Simulation summary

Calculations on AlGa3SeTeS4 (No. 8) with BEEF-vdW (remark: doubtful: it includes the strain energy of another functional's geometry) yield a mixing energy relative to Ga3AlSeTe5 and Ga3AlSeS5 in the Cm structure of 38.59 meV atom⁻¹.